Task: estimate the rev-vdW-DF2 result for Pd on Se's site in free-standing monolayer PdSe2 (pentagonal).
Answer: most stable charge state for E$_F$ at midgap 0.00 e

Task: estimate the ωB97X-D3(BJ) result for gaseous HOCH2CH2OH⁺ (doublet, cation of: ethylene glycol).
Answer: zero point energy (ZPE) 2.309 eV

Q: What does r2SCAN give for Hf on Al's site next to O on N's site in wurtzite AlN (P63mc) (in its lowest form at each charge) (remark: not checked against measurements)?
A: The relaxation volume of the defect with charge 0 is 12.0 Å3, the dE_f/dε for biaxial strain in the (001) plane, tension positive, q = 0 is -213 meV/%, the strain derivative of the defect formation energy for uniaxial stress along [100] (tensile strain positive), charge state 0, minimum over defect orientations is -77 meV/% and the strain derivative of the defect formation energy for uniaxial stress along [100] (tensile strain positive), charge state 0, maximum over defect orientations is -75 meV/%.

Q: What does r²SCAN+rVV10 give for methoxo(methyl)bis(methylcyclopentadienyl)hafnium adsorbed on a full inhibitor layer of acetic acid (bound by AcOH + OH* → C2H3O2* + H2O; 6.7 per nm²), less one molecule per cell, on amorphous HfO$_2$ with 6.7 OH/nm² (slab cell with a surface area of 1.19 nm²) (remark: not checked against measurements; one patch of a glass that a learned potential made)?
A: The molecular adsorption energy (negative if bound) is -0.75 eV.

Task: estimate the LAK on r²SCAN geometries result for an O atom (bonded to 3 In at 2.08 to 2.14 Å) in InGaZnO$_4$ with an amorphous structure (quenched structure 4, no defects) (remark: such values missed their lab check; a learned potential made the glass).
Answer: ¹⁷O QCC (C_Q) 4.15 MHz

Q: What does r²SCAN+rVV10//rev-vdW-DF2 give for the elementary step Ti(NH)Cl* → Ti(NH)* + Cl* at the N/Ti-terminated (100) surface of TiN (remark: this method puts whole depositions too far uphill)?
A: The reaction energy for separately adsorbed reactants and products is 1.53 eV.

Q: What does r²SCAN+rVV10 give for the etch step *CuI + *I → CuI2(g) (the Cu is an adatom, and takes I from the terrace) on Cu(100) whose terrace holds 1.0 I atoms per nm² (A = 1.01 nm² per surface cell)?
A: The copper-iodine distance in the transition-state geometry, for the bond that forms is 2.98 angstrom, the length of the shortest of 3 scissile Cu-I bonds in the transition-state geometry is 2.60 angstrom, the Cu–I separation at the saddle point (longest of 3 bonds broken in the reaction) is 4.24 angstrom and the lower bound on the imaginary-mode wavenumber of the transition state is 39 cm-1.

Q: What does r²SCAN+rVV10 give for 5-layer WS$_2$ with AbA CaC AcA CaC AbA stacking (stacking listed bottom to top, anions in uppercase) (remark: not checked against measurements)?
A: The change in average atomic-site electrostatic potential from layer 1 to layer 2 (numbered from the bottom up) is 60.5 mV, the net electron transfer from layer 1 to the overlying layer 2 is -1.71 ×10¹² cm⁻², the change in average atomic-site electrostatic potential from layer 2 to layer 3 (numbered from the bottom up) is 0.0 mV, the net electron transfer from layer 2 to the overlying layer 3 is 0.03 ×10¹² cm⁻², the change in average atomic-site electrostatic potential from layer 3 to layer 4 (numbered from the bottom up) is 0.0 mV and the net electron transfer from layer 3 to the overlying layer 4 is -0.03 ×10¹² cm⁻².

Task: estimate the transition-state theory on r²SCAN-D4//PBE0-D3(BJ) result for the gas-phase reaction Mg(NMe2)2 + NH3 → Mg(NH2)(NMe2) + HNMe2 (remark: not checked against measurements; the saddle lies below the separated products; the reactants first form a complex; the barrier from the reactants' complex may be much higher; at the collision or kT/h limit).
Answer: common logarithm of the pseudo-unimolecular rate constant in s⁻¹ at 400 °C with the co-reactant at 100 Pa 6.9

Task: estimate the ωB97M-V//ωB97X-D3(BJ) result for the reaction AuCl(N$_2$)(g) + e⁻ → AuCl(g) + N$_2$⁺(g) + 2e⁻ (remark: not checked against measurements).
Answer: 0 K thermochemical threshold energy 17.05 eV

Q: What does r2SCAN give for Al$_{Si}$–C$_{O}$ in alpha-quartz SiO$_2$ (charge +1, atom: O with 1 C at 1.29 Å and 1 Si at 1.74 Å, 1.3 Å from the defect)?
A: The ground-state q$_{Bader}$(O) is -1.30 e and the O Bader charge variation ΔQ with respect to the perfect lattice is 0.32 e.

Q: What does r²SCAN+rVV10 on rescaled rev-vdW-DF2 geometries give for W in place of one Si atom in the top plane of the Si-terminated C49-TiSi2(021) surface (axes a < c < b) (remark: the same calculation in rev-vdW-DF2 missed its lab check on pure metals; the real surface would probably be partly covered by its own adatoms; metastable, as the impurity lies lower away from the site)?
A: The W_Si defect formation energy with chemical potentials from solid W and solid Si is 2.82 eV and the energy change on moving the impurity to this site from an equivalent site 5.4 Å below the surface is 0.88 eV.

Task: estimate the RPBE result for a single Mo adatom on W(110) with Ti in a quarter of its top layer (remark: not checked against measurements; the added element's arrangement is assumed).
Answer: adatom migration barrier for hopping in the most favourable direction 1.354 eV

Task: estimate the r2SCAN result for the jump of one host Al atom into a neighboring Al vacancy in intermetallic RuAl (No. 221) (migration path of 2.98 Å, initial-to-final site vector (1, 0, 0) in crystal coordinates) (remark: not checked against measurements; not relaxed in its magnetic state).
Answer: forward hop barrier 2.51 eV

Task: estimate the HSE06 result for vanadium (V, which isn't a vacancy) on Be's site in wurtzite BeO (P63mc) (with the pure elements as reservoirs) (remark: a hybrid suits this metal reservoir poorly; not checked against measurements).
Answer: defect formation energy E^f for a mid-gap Fermi level 3.39 eV, stable charge state q at midgap E$_F$ 1 e, formation energy (charge +3, Fermi level at VBM) -3.83 eV, formation energy (charge +2, Fermi level at VBM) -3.31 eV, formation energy (charge +1, Fermi level at VBM) -1.40 eV and formation energy (charge 0, Fermi level at VBM) 3.84 eV

Task: estimate the transition-state theory on rev-vdW-DF2//r²SCAN+rVV10 result for trimethylamine adsorbed on bare ruthenium(0001) (slab cell with a surface area of 1.01 nm²) (remark: this method missed its lab check on desorption).
Answer: Arrhenius E$_a$ for molecular desorption at 250 °C 1.19 eV, common logarithm of k$_{des}$ in s⁻¹ for the molecularly adsorbed species leaving intact at 150 °C 2.8, common logarithm of k$_{des}$ in s⁻¹ for the molecularly adsorbed species leaving intact at 250 °C 5.5, common logarithm of k$_{des}$ in s⁻¹ for the molecularly adsorbed species leaving intact at 350 °C 7.3 and common logarithm of k$_{des}$ in s⁻¹ for the molecularly adsorbed species leaving intact at 450 °C 8.6

Task: estimate the ωB97M-V//ωB97X-D3(BJ) result for the gas-phase dissociation MoF3Cl2⁺ → MoF3Cl + Cl⁺ (remark: not checked against measurements).
Answer: dissociation energy at 0 K 5.56 eV

Q: What does RPBE//rev-vdW-DF2 give for the splitting of surface-bound MoO(NH$_3$)Cl$_3$ into surface-bound MoO(NH$_3$)Cl$_2$ and one chlorine adatom on the (001) face of beta-Mo$_2$N terminated by molybdenum and nitrogen (remark: this method puts whole depositions too far uphill)?
A: The reaction energy for separately adsorbed reactants and products is 0.08 eV.

Task: estimate the optB88-vdW//rev-vdW-DF2 result for the TaN(10-11) surface reaction Ta(NH$_3$)F$_2$* → Ta(NH$_2$)F$_2$* + H* (ε phase, N-terminated slab) (remark: the same calculation in rev-vdW-DF2 missed its lab check).
Answer: E$_{TS}$ − E$_{IS}$, with the adsorbed reactant as initial state 0.74 eV

Q: What does PBEsol give for a coherent epitaxial Nb film on Pd(110) (remark: the same calculation in r2SCAN+rVV10 missed its lab check on wetting)?
A: The incremental formation energy per atom of layer 1 vs. unstrained bulk metal (negative values indicate wetting) is -0.17 eV, the incremental formation energy per atom of layer 2 vs. unstrained bulk metal is 0.08 eV, the incremental formation energy per atom of layer 3 vs. unstrained bulk metal is 0.15 eV, the difference in surface energy between the 1 ML-covered and clean substrate, film atoms referenced to the bulk metal is -0.26 J m-2 and the burial energy per atom of the first monolayer, below the substrate's top layer is -1.09 eV.

Task: estimate the HSE06 result for a freestanding β-phase ZrNCl monolayer with one Zr atom replaced by Cl (remark: the same atoms are lower as another defect; such sites, shapes and spins missed their lab check).
Answer: net spin polarization N_↑ − N_↓ in the +2 charge state 1 Bohr magnetons, net spin polarization N_↑ − N_↓ in the +1 charge state 0.0 Bohr magnetons, net spin polarization N_↑ − N_↓ in the 0 charge state 1 Bohr magnetons, net spin polarization N_↑ − N_↓ in the -1 charge state 0.0 Bohr magnetons and net spin polarization N_↑ − N_↓ in the -2 charge state 1 Bohr magnetons

Task: estimate the r²SCAN-D4//ωB97X-D3(BJ) result for the electron-induced loss of a singly charged iodine cation from gas-phase AlI$_3$ leaving neutral AlI$_2$ and 2 free electrons (remark: not checked against measurements).
Answer: 0 K thermochemical threshold energy 13.63 eV

Task: estimate the rev-vdW-DF2 result for Na adatom on a free-standing 1H-TaS$_2$ monolayer containing a single top-layer S vacancy (adsorption site on approach from below) (remark: the same calculation in r2SCAN+rVV10 missed its lab check).
Answer: Δz from the sheet mid-plane (positive upward) -3.35 angstrom

Q: What does HSE06 give for yttrium copper germanide (Y$_2$CuGe$_6$) (No. 38) (structure optimized with r2SCAN, axes chosen so that c > a > b)?
A: The Fermi velocity averaged over the Fermi surface is 8.90 ×10⁵ m/s.